Computed values

## amorphous phase of InGaZnO4 (3 K/ps quench), O atom (bonded to 1 In and 3 Zn; 3.76 Å from the defect) at interstitial H (charge -1; as a hydroxyl; nearest metals Ga at 2.4 Å, In at 2.5 Å, Zn at 2.6 Å, In at 2.6 Å and Ga at 3.5 Å)
LAK on r2SCAN geometries results
remark: such values missed their lab check; a learned potential made the glass; metals trap two of the electrons, and in HSE06 such forms are almost never as stable as charge +1; includes a lasting rearrangement of the glass; the sign means little, as η is near 1
nuclear quadrupole coupling constant C_Q of ¹⁷O: -1.21 MHz

## a-In–Ga–Zn–O with cation ratio In:Ga:Zn = 2:1:1, O atom (bonded to 2 In and 1 Ga; 3.11 Å from the defect) at interstitial H (charge +1; as a hydroxyl; nearest metals In at 2.7 Å, In at 2.7 Å, In at 2.8 Å, In at 3.2 Å and Ga at 3.4 Å)
HSE06 on r2SCAN geometries results
remark: such values missed their lab check; a learned potential made the glass; the sign means little, as η is near 1
nuclear quadrupole coupling constant C_Q of ¹⁷O: 5.00 MHz

## amorphous Ga-Zn oxide (Ga:Zn = 5:1), O atom (of a hydroxyl; neighbours Ga at 1.95 Å (which has 4 O), Ga at 1.99 Å (5 O); H at 0.977 Å; 0.98 Å from the defect) at interstitial H (charge +1; as a hydroxyl; nearest metals Ga at 2.5 Å, Ga at 2.5 Å, Zn at 2.6 Å, Zn at 2.9 Å and Ga at 3.1 Å)
DFT-r2SCAN results
remark: such values missed their lab check; a learned potential made the glass
nuclear quadrupole coupling constant C_Q of ¹⁷O: -6.27 MHz
quadrupolar asymmetry parameter ηQ: 0.82

## a-In–Ga–Zn–O with cation ratio In:Ga:Zn = 1:1:4, O atom (bonded to 1 In, 1 Ga and 1 Zn; 2.76 Å from the defect) at interstitial H (charge -1; as a hydroxyl; nearest metals In at 2.4 Å, Zn at 2.5 Å, In at 2.6 Å, Zn at 2.6 Å and Ga at 3.5 Å)
LAK on r2SCAN geometries results
remark: such values missed their lab check; a learned potential made the glass; it may ionize in a larger cell; metals trap two of the electrons, and in HSE06 such forms are almost never as stable as charge +1
nuclear quadrupole coupling constant C_Q of ¹⁷O: 5.23 MHz

## Ga-Zn-O in the amorphous phase (Ga:Zn at. ratio 2:1), O atom (bonded to 2 Ga and 1 Zn at 1.82 to 2.06 Å), defect-free, melt-quenched sample 2
DFT-r2SCAN results
remark: such values missed their lab check; a learned potential made the glass
nuclear quadrupole coupling constant C_Q of ¹⁷O: 5.38 MHz
quadrupolar asymmetry parameter ηQ: 0.86

## a-In–Ga–Zn–O with cation ratio In:Ga:Zn = 4:2:3, O atom (bonded to 1 In, 1 Ga and 2 Zn at 1.90 to 2.14 Å), defect-free, melt-quenched sample 3
LAK on r2SCAN geometries results
remark: such values missed their lab check; a learned potential made the glass
nuclear quadrupole coupling constant C_Q of ¹⁷O: 1.39 MHz

## a-In–Ga–Zn–O with cation ratio In:Ga:Zn = 1:3:2, O atom (bonded to 1 In, 1 Ga and 1 Zn; 3.50 Å from the defect) at interstitial H (charge -1; as a hydroxyl; nearest metals Zn at 2.5 Å, In at 2.7 Å, Ga at 2.8 Å, In at 2.8 Å and In at 3.0 Å)
HSE06 on r2SCAN geometries results
remark: such values missed their lab check; a learned potential made the glass; metals trap two of the electrons, and in HSE06 such forms are almost never as stable as charge +1; includes a lasting rearrangement of the glass
nuclear quadrupole coupling constant C_Q of ¹⁷O: 5.07 MHz

## In-Ga-O in the amorphous phase (In:Ga at. ratio 1:5), O atom (of a hydroxyl; neighbours Ga at 1.86 Å (which has 4 O), Ga at 1.96 Å (5 O); H at 0.982 Å; 0.98 Å from the defect) at interstitial H (charge +1; as a hydroxyl; nearest metals Ga at 2.3 Å, Ga at 2.4 Å, Ga at 2.5 Å, Ga at 2.8 Å and Ga at 3.4 Å)
LAK on r2SCAN geometries results
remark: such values missed their lab check; a learned potential made the glass; includes a lasting rearrangement of the glass
nuclear quadrupole coupling constant C_Q of ¹⁷O: 7.12 MHz
quadrupolar asymmetry parameter ηQ: 0.42

## a-In–Ga–Zn–O with cation ratio In:Ga:Zn = 3:2:1, O atom (bonded to 2 In and 2 Zn; to 2 In and 1 Zn without the defect; 2.56 Å from the defect) at interstitial H (charge -1; as H on metal; nearest metals In at 1.9 Å, In at 2.0 Å, Ga at 2.8 Å, Ga at 3.0 Å and In at 3.5 Å)
HSE06 on r2SCAN geometries results
remark: such values missed their lab check; a learned potential made the glass; the structure isn't a minimum in HSE06; usually not the lowest form at this charge
nuclear quadrupole coupling constant C_Q of ¹⁷O: 2.53 MHz

## amorphous In-Ga-Zn oxide (In:Ga:Zn = 2:1:3), O atom (bonded to 1 In, 2 Ga and 1 Zn at 1.83 to 2.30 Å), defect-free, quenched sample 1
r2SCAN with semicore states results
remark: such values missed their lab check; a learned potential made the glass
nuclear quadrupole coupling constant C_Q of ¹⁷O: 3.57 MHz

## a-In–Ga–Zn–O with cation ratio In:Ga:Zn = 3:1:2, O atom (bonded to 1 In and 3 Zn at 2.01 to 2.11 Å), defect-free, melt-quenched sample 6
HSE06 on r2SCAN geometries results
remark: such values missed their lab check; a learned potential made the glass
nuclear quadrupole coupling constant C_Q of ¹⁷O: -2.15 MHz

## In-Ga-O in the amorphous phase (In:Ga at. ratio 3:1), O atom (bonded to 4 In; 3.22 Å from the defect) at an O vacancy holding one H (charge -1; as H on metal; the missing O was bonded to 3 In and 1 Ga; nearest metals Ga at 1.6 Å, In at 2.3 Å, In at 2.6 Å, In at 3.0 Å and In at 3.6 Å)
HSE06 on r2SCAN geometries results
remark: such values missed their lab check; a learned potential made the glass; it may ionize in a larger cell; metals trap two of the electrons, and in HSE06 such forms are almost never as stable as charge +1
nuclear quadrupole coupling constant C_Q of ¹⁷O: -2.46 MHz